Computed values

Compound	Method	Remark	Energy difference between substitutional B and the most stable state of B there [eV]	Relative energy of interstitial B, referenced to the most stable B state there [eV]
B in fcc Ir: grain-boundary diffusion, Σ9 (221)[1-10] symmetric tilt	GGA-PBEsol	the same calculation in r2SCAN missed its lab check	1.49	0.00